formula, case, method, remark, defect level (+1/-1) above EV of 4H-SiC [eV]
P substituting for Si close to the interface of SiO2 with the polar 4H-SiC surfaces, "0.8 Å deep in 4H-SiC, interface 1, Si-face (0001) 4H-SiC/SiO2", DFT-HSE06, one site in one model; this method missed its lab check, 2.81